Calculated properties

When monoclinic La4NiPt3Si4 (C2, monoclinic) is calculated with MACE-MPA-0 (machine-learned potential), the G_H is 29.21 GPa, the Young's modulus (Voigt–Reuss–Hill average) is 78.50 GPa, the maximum zone-centre phonon frequency ω_max of the modelled cell is 292.4 cm^-1, the LaNiSi–LaPtSi mixing energy (I41md endmembers as reference) is 1.036 meV/atom, the Poisson's ratio (Voigt–Reuss–Hill average) is 0.344 and the aggregate compressional wave velocity V_P is 3.863 km s⁻¹. We ran DFT (PBEsol) on rhombohedral KLi2Cu3P2 (R-3m, rhombohedral) and found that its G_H is 25.07 GPa, its Young's modulus (Voigt–Reuss–Hill average) is 62.87 GPa, its C11 is 76.55 GPa, its C12 is 36.93 GPa, its C13 is 28.67 GPa and its C33 is 52.06 GPa. We ran MACE-MPA-0 (machine-learned potential) on trigonal TlInRuH6 (P312, trigonal) and found that its G_H is 18.10 GPa, its Young's modulus (Voigt–Reuss–Hill average) is 48.07 GPa, its C11 is 107.4 GPa, its C12 is 61.46 GPa, its C13 is 19.36 GPa and its C33 is 52.40 GPa. When orthorhombic RbAgZnSe2 (Cmme, orthorhombic) is calculated with HISS, the G_H is 5.63 GPa, the Young's modulus (Voigt–Reuss–Hill average) is 15.33 GPa, the Poisson's ratio (Voigt–Reuss–Hill average) is 0.363, the aggregate compressional wave velocity V_P is 2.323 km s⁻¹, the v_t (polycrystal) is 1.079 km s⁻¹ and the θ_D from the mean sound velocity is 118.2 K. When MgHgS2 (I-42d) is calculated with PET-OMat-S (machine-learned potential), the G_H is 17.90 GPa, the Young's modulus (Voigt–Reuss–Hill average) is 48.22 GPa, the C11 is 65.09 GPa, the C12 is 45.61 GPa, the C13 is 45.75 GPa and the C33 is 68.13 GPa. When Ti2AgZn (I4/mmm) is calculated with PET-OMat-S (machine-learned potential), the G_H is 32.92 GPa, the Young's modulus (Voigt–Reuss–Hill average) is 88.85 GPa, the C11 is 131.2 GPa, the C12 is 69.56 GPa, the C13 is 84.25 GPa and the C33 is 153.5 GPa. When rhombohedral BaIr2Pd (R3m, rhombohedral) is calculated with MACE-MPA-0 (machine-learned potential), the G_H is 29.67 GPa, the Young's modulus (Voigt–Reuss–Hill average) is 78.73 GPa, the C11 is 178.7 GPa, the C12 is 77.67 GPa, the C13 is 33.06 GPa and the C33 is 92.04 GPa. We ran DFT (r2SCAN) on Sr2WCO6 (P-1) and found that its G_H is 45.30 GPa, its Young's modulus (Voigt–Reuss–Hill average) is 122.3 GPa, its Poisson's ratio (Voigt–Reuss–Hill average) is 0.350, its aggregate compressional wave velocity V_P is 5.544 km s⁻¹ and its v_t (polycrystal) is 2.660 km s⁻¹. When tetragonal AgAl3As2Te2 (P-4m2, tetragonal) is calculated with DFT (PBEsol), the G_H is 24.11 GPa, the Young's modulus (Voigt–Reuss–Hill average) is 63.80 GPa, the C11 is 100.8 GPa, the C12 is 29.85 GPa and the C13 is 48.63 GPa. We ran DFT (PBEsol) on monoclinic ordered Al0.5Ga1.5O3 (Cm, monoclinic) and found that its G_H is 77.83 GPa, its Young's modulus (Voigt–Reuss–Hill average) is 203.3 GPa, its maximum zone-centre phonon frequency ω_max of the modelled cell is 757.5 cm^-1, its Ga2O3–Al2O3 mixing energy (C2/m endmembers as reference) is 16.51 meV/atom, its Poisson's ratio (Voigt–Reuss–Hill average) is 0.306 and its aggregate compressional wave velocity V_P is 7.231 km s⁻¹. We ran SevenNet-l3i5+D3(BJ) (machine-learned potential) on trigonal TiSb2O6F2 (P-3, trigonal) and found that its G_H is 14.68 GPa, its Young's modulus (Voigt–Reuss–Hill average) is 37.40 GPa, its C11 is 57.01 GPa, its C12 is 14.90 GPa, its C13 is 17.43 GPa and its C33 is 37.72 GPa. We ran PET-MAD-S 1.6 (machine-learned potential) on triclinic RbCdYBr3Cl3 (P1, triclinic) and found that its G_H is 5.22 GPa, its Young's modulus (Voigt–Reuss–Hill average) is 13.82 GPa, its maximum zone-centre phonon frequency ω_max of the modelled cell is 255.4 cm^-1, its RbCdYBr6–RbCdYCl6 mixing energy (P312 endmembers as reference) is -2.617 meV/atom, its Poisson's ratio (Voigt–Reuss–Hill average) is 0.324 and its aggregate compressional wave velocity V_P is 2.463 km s⁻¹. When tetragonal TaTiZnGa (I-4m2, tetragonal) is calculated with PET-MAD-S 1.6 (machine-learned potential), the G_H is 71.25 GPa, the Young's modulus (Voigt–Reuss–Hill average) is 180.7 GPa, the C11 is 175.3 GPa, the C12 is 117.2 GPa, the C13 is 93.92 GPa and the C33 is 208.6 GPa. When cubic Ba4Pt (Pm-3m, cubic) is calculated with SevenNet-0 (machine-learned potential), the G_H is 4.32 GPa, the Young's modulus (Voigt–Reuss–Hill average) is 12.02 GPa, the C11 is 23.72 GPa, the C12 is 15.89 GPa, the C44 is 4.61 GPa and the Poisson's ratio (Voigt–Reuss–Hill average) is 0.392. When rhombohedral ordered Mg0.25Cd0.25Zn0.5Te (R3m, rhombohedral) is calculated with MACE-MPA-0 (machine-learned potential), the G_H is 15.30 GPa, the Young's modulus (Voigt–Reuss–Hill average) is 40.61 GPa, the C11 is 63.17 GPa, the C12 is 28.41 GPa, the C13 is 23.87 GPa and the C33 is 73.08 GPa. We ran DFT (PBEsol) on CsIn3Br4 (Cmmm) and found that its G_H is 6.00 GPa, its Young's modulus (Voigt–Reuss–Hill average) is 16.26 GPa, its Poisson's ratio (Voigt–Reuss–Hill average) is 0.355, its aggregate compressional wave velocity V_P is 2.450 km s⁻¹ and its v_t (polycrystal) is 1.162 km s⁻¹. We ran PET-OMAD-S (machine-learned potential) on rhombohedral MgTe (magnesium telluride) (R3m, rhombohedral) and found that its G_H is 10.76 GPa, its Young's modulus (Voigt–Reuss–Hill average) is 29.48 GPa, its ΔE relative to the ZB phase is -0.88 meV/atom, its Poisson's ratio (Voigt–Reuss–Hill average) is 0.369, its aggregate compressional wave velocity V_P is 3.708 km s⁻¹ and its v_t (polycrystal) is 1.687 km s⁻¹. We ran SevenNet-0 (machine-learned potential) on tetragonal ordered Ba0.5Sr0.5GaSn (P4mm, tetragonal) and found that its G_H is 4.71 GPa, its Young's modulus (Voigt–Reuss–Hill average) is 13.49 GPa, its C11 is 35.57 GPa, its C12 is 31.14 GPa, its C13 is 27.74 GPa and its C33 is 55.64 GPa. We ran PET-OMAD-S (machine-learned potential) on tetragonal Al3AsSb2 (P-4m2, tetragonal) and found that its G_H is 30.14 GPa, its Young's modulus (Voigt–Reuss–Hill average) is 76.47 GPa, its C11 is 100.5 GPa, its C12 is 23.33 GPa, its C13 is 41.76 GPa and its C33 is 81.07 GPa. When monoclinic MgOsO4 (P2/c, monoclinic) is calculated with MACE-MPA-0 (machine-learned potential), the G_H is 53.24 GPa, the Young's modulus (Voigt–Reuss–Hill average) is 138.2 GPa, the maximum zone-centre phonon frequency ω_max of the modelled cell is 753.1 cm^-1, the Poisson's ratio (Voigt–Reuss–Hill average) is 0.298, the aggregate compressional wave velocity V_P is 5.172 km s⁻¹ and the v_t (polycrystal) is 2.775 km s⁻¹. When monoclinic Rh8CoNi (P2/m, monoclinic) is calculated with PET-OMat-S (machine-learned potential), the G_H is 131.8 GPa, the Young's modulus (Voigt–Reuss–Hill average) is 329.2 GPa, the maximum zone-centre phonon frequency ω_max of the modelled cell is 253.4 cm^-1, the Rh4Co–Rh4Ni mixing energy (R-3m endmembers as reference) is -0.151 meV/atom, the Poisson's ratio (Voigt–Reuss–Hill average) is 0.249 and the aggregate compressional wave velocity V_P is 5.841 km s⁻¹. We ran PET-OMat-S (machine-learned potential) on tetragonal SrPbSe2 (P4/mmm, tetragonal) and found that its G_H is 25.11 GPa, its Young's modulus (Voigt–Reuss–Hill average) is 62.81 GPa, its C11 is 73.90 GPa, its C12 is 37.87 GPa, its C13 is 13.11 GPa and its C33 is 102.2 GPa. We ran HSE12s on Ba2Bi2O2TeS2 (C2/m) and found that its G_H is 18.88 GPa, its Young's modulus (Voigt–Reuss–Hill average) is 46.45 GPa, its maximum zone-centre phonon frequency ω_max of the modelled cell is 592.8 cm^-1, its Poisson's ratio (Voigt–Reuss–Hill average) is 0.230, its aggregate compressional wave velocity V_P is 2.961 km s⁻¹ and its v_t (polycrystal) is 1.754 km s⁻¹. We ran MACE-MPA-0 (machine-learned potential) on rhombohedral HgGa4As4S (R3m, rhombohedral) and found that its G_H is 26.89 GPa, its Young's modulus (Voigt–Reuss–Hill average) is 70.07 GPa, its C11 is 100.3 GPa, its C12 is 39.03 GPa, its C13 is 35.01 GPa and its C33 is 114.8 GPa. We ran PET-OMAD-S (machine-learned potential) on rhombohedral LiCdSeCl (R3m, rhombohedral) and found that its G_H is 7.81 GPa, its Young's modulus (Voigt–Reuss–Hill average) is 21.54 GPa, its C11 is 51.53 GPa, its C12 is 29.09 GPa, its C13 is 19.60 GPa and its C33 is 36.39 GPa. When In2Ga5P3Bi4 (R3m) is calculated with PET-OMat-S (machine-learned potential), the G_H is 22.82 GPa, the Young's modulus (Voigt–Reuss–Hill average) is 58.11 GPa, the C11 is 75.44 GPa, the C12 is 27.59 GPa, the C13 is 23.55 GPa and the C33 is 83.93 GPa. We ran MACE-MPA-0 (machine-learned potential) on tetragonal BaSr2Zn (P4/mmm, tetragonal) and found that its G_H is 10.35 GPa, its Young's modulus (Voigt–Reuss–Hill average) is 25.97 GPa, its C11 is 39.94 GPa, its C12 is 4.72 GPa, its C13 is 10.84 GPa and its C33 is 27.15 GPa. When tetragonal LaTiAu2Zn (I-4m2, tetragonal) is calculated with SevenNet-l3i5 (machine-learned potential), the G_H is 18.04 GPa, the Young's modulus (Voigt–Reuss–Hill average) is 50.45 GPa, the C11 is 93.52 GPa, the C12 is 78.07 GPa, the C13 is 71.50 GPa and the C33 is 121.1 GPa. When Be4CdTe5 (I-4m2) is calculated with GFN1-xTB (tight binding), the G_H is 40.73 GPa, the Young's modulus (Voigt–Reuss–Hill average) is 103.6 GPa, the C11 is 144.2 GPa, the C12 is 27.43 GPa, the C13 is 54.57 GPa and the C33 is 118.5 GPa. We ran vdW-DF2 on hexagonal BaGeTeO6 (P-6c2, hexagonal) and found that its G_H is 40.46 GPa, its Young's modulus (Voigt–Reuss–Hill average) is 105.0 GPa, its C11 is 181.2 GPa, its C12 is 86.85 GPa and its C13 is 42.98 GPa. We ran PET-OMAD-S (machine-learned potential) on rhombohedral ordered Hg0.5Zn0.5Se0.75Te0.25 (R3m, rhombohedral) and found that its G_H is 18.14 GPa, its Young's modulus (Voigt–Reuss–Hill average) is 48.76 GPa, its C11 is 79.87 GPa, its C12 is 38.27 GPa, its C13 is 35.12 GPa and its C33 is 91.65 GPa. When rhombohedral InSnO2 (R-3m, rhombohedral) is calculated with SevenNet-0 (machine-learned potential), the G_H is 30.66 GPa, the Young's modulus (Voigt–Reuss–Hill average) is 83.62 GPa, the C11 is 153.3 GPa, the C12 is 79.08 GPa, the C13 is 60.43 GPa and the C33 is 218.4 GPa.